First-principles data

r²SCAN gives Ga4Ir2RuSr in R-3m a CIE L* of 75, an a* coordinate in CIELAB color space of 0.00, a colour coordinate b* of 1 and a CIE 1976 a,b chroma of 1.
r²SCAN gives PaPuP2 in R-3m a CIE L* of 67, an a* coordinate in CIELAB color space of 10, a colour coordinate b* of -1 and a CIE 1976 a,b chroma of 10.
r²SCAN gives InAgMg2 in I4/mmm a CIE L* of 92, an a* coordinate in CIELAB color space of -1, a colour coordinate b* of -1 and a CIE 1976 a,b chroma of 1.
r²SCAN predicts that NbCoIrGa in I-4m2 has a CIE L* of 79, an a* coordinate in CIELAB color space of 3, a colour coordinate b* of -2 and a CIE 1976 a,b chroma of 3.
r²SCAN predicts that Nb4Ta5Ti in C2/m has a CIE L* of 73, an a* coordinate in CIELAB color space of 6, a colour coordinate b* of -3 and a CIE 1976 a,b chroma of 7.
r²SCAN predicts that HfNi4Si2 in P42/mnm has a CIE L* of 78, an a* coordinate in CIELAB color space of 3, a colour coordinate b* of 8 and a CIE 1976 a,b chroma of 8.
r²SCAN gives Ir2FeW in Pmmm a CIE L* of 82, an a* coordinate in CIELAB color space of -1, a colour coordinate b* of -1 and a CIE 1976 a,b chroma of 1.
r²SCAN predicts that NiCaAs2 in Cmcm has a CIE L* of 73, an a* coordinate in CIELAB color space of 3, a colour coordinate b* of 7 and a CIE 1976 a,b chroma of 7.
r²SCAN predicts that AgPd4Sc in C2/m has a CIE L* of 80, an a* coordinate in CIELAB color space of -1, a colour coordinate b* of 1 and a CIE 1976 a,b chroma of 2.
r²SCAN predicts that Ca12PtZn6 in Im-3 has a CIE L* of 84, an a* coordinate in CIELAB color space of 2, a colour coordinate b* of 5 and a CIE 1976 a,b chroma of 6.
r²SCAN predicts that GaRh4Sb in Cmcm has a CIE L* of 84, an a* coordinate in CIELAB color space of -2, a colour coordinate b* of 4 and a CIE 1976 a,b chroma of 5.
r²SCAN predicts that Ca3Au2Sn in P4/mmm has a CIE L* of 81, an a* coordinate in CIELAB color space of 9, a colour coordinate b* of 11 and a CIE 1976 a,b chroma of 14.
r²SCAN gives ordered Cu3Sn0.5Si0.5 in Pmm2 a CIE L* of 76, an a* coordinate in CIELAB color space of -4, a colour coordinate b* of -7 and a CIE 1976 a,b chroma of 8.
r²SCAN gives Ir2MgSc2 in Immm a CIE L* of 75, an a* coordinate in CIELAB color space of 0.00, a colour coordinate b* of 2 and a CIE 1976 a,b chroma of 2.
r²SCAN gives AlHfSc in P63/mmc a CIE L* of 72, an a* coordinate in CIELAB color space of 2, a colour coordinate b* of 2 and a CIE 1976 a,b chroma of 2.
r²SCAN gives HgPd3Mg2 in Cmmm a CIE L* of 81, an a* coordinate in CIELAB color space of 3, a colour coordinate b* of 7 and a CIE 1976 a,b chroma of 8.